First-principles data

1. monoclinic HfO₂, complex of a silicon-on-hafnium substitution and an aluminum-on-hafnium substitution, charge -1, C1 symmetry, local vibrational mode: the highest of 3: r2SCAN (remark: its lab check passed, but had no case like this) change in harmonic wavenumber when the defect's silicon-28 atom is replaced by silicon-30 -10.0 1/cm
2. quartz (SiO₂) (P3₂21), complex of a phosphorus-on-silicon substitution and a boron-on-silicon substitution, charge 0, C1 symmetry, local vibrational mode: the 6th highest of 6, in a phonon gap: r2SCAN (remark: its lab check passed, but had no case like this) harmonic vibrational frequency shift on substituting ¹⁰B for the defect's ¹¹B 8.0 1/cm
3. 4H-SiC, complex of hydrogen at an interstitial site and a native carbon interstitial, 4H polytype, charge -1, C1 symmetry, local vibrational mode: the 6th highest of 7 found about its light atoms, mostly of atoms other than the defect's H and C, in a phonon gap: r2SCAN (remark: its lab check passed, but had no case like this; further local modes may be missing) Δω_harm (¹²C→¹³C at defect C) -1.5 1/cm, isotope shift of the harmonic wavenumber (¹³C in place of ¹²C at a nearby C) -6.7 cm-1
4. Si, complex of hydrogen at an interstitial site and substitutional aluminum, charge 0, Cs symmetry, local vibrational mode: the 2nd highest of 2: r2SCAN (remark: less sure, as it changed much in a smaller cell) harmonic frequency shift on replacing the defect's hydrogen with deuterium -171.1 1/cm, ν(H)/ν(D) (harmonic, H → D at the defect) 1.290, Δω_harm (²⁸Si→³⁰Si, one Si at 1.51 Å from defect H) -2.5 1/cm
5. wurtzite GaN (P63mc), interstitial F next to interstitial H, charge 0, Cs symmetry, local vibrational mode: the 6th highest of 8, in a phonon gap: r2SCAN (remark: its lab check passed, but had no case like this) harmonic frequency shift on replacing the defect's hydrogen with deuterium -53.0 1/cm, ν(H)/ν(D) (harmonic, H → D at the defect) 1.113, change in harmonic vibrational frequency upon ¹⁵N labeling of one ¹⁴N located 1.01 Å from the H of the defect -10.4 1/cm
6. β-Si₃N₄, complex of an oxygen-on-nitrogen substitution and a carbon-on-silicon substitution, charge -1, C1 symmetry, local vibrational mode: the highest of 2, mainly a stretch of N-C, in a phonon gap: r2SCAN (remark: its lab check passed, but had no case like this) Δω_harm (¹²C→¹³C at defect C) -3.9 1/cm, change in harmonic vibrational frequency upon ¹⁵N labeling of one ¹⁴N located 1.54 Å from the C of the defect -10.1 1/cm
7. corundum (Al₂O₃), complex of a gallium-on-aluminum substitution and a carbon-on-aluminum substitution, charge +1, C1 symmetry, local vibrational mode: the highest of 3: r2SCAN (remark: its lab check passed, but had no case like this) Δω_harm (¹²C→¹³C at defect C) -41.3 1/cm, ¹⁶O → ¹⁸O isotope shift of the harmonic frequency for an O atom 1.29 Å from the defect C atom -9.7 1/cm